compound & symmetry & method & result \\
\hline
Pb$_2$YSbO$_6$ & C2/c, No. 15 & HSE06 hybrid DFT & calculated smallest valence-to-conduction band separation at the same k-point 3.95 eV; calculated E$_{gap}$ with SO coupling 3.69 eV; calculated lowest direct bandgap including spin-orbit interaction 3.69 eV \\
Ag$_4$Au$_4$Sn & I4/mmm, No. 139 & r2SCAN meta-GGA & interband part of Im ε(ω) at a photon energy of 3 eV 6.2; interband part of Im ε(ω) at a photon energy of 5 eV 4.2 \\